Computed values

| formula | symmetry | method | remark | mixing energy relative to Al5N2P3 and Al5N2Sb3 in the Imm2 structure [meV atom⁻¹] |
|---|---|---|---|---|
| Al5N2Sb2P | Cm | r²SCAN | doubtful | 38.46 |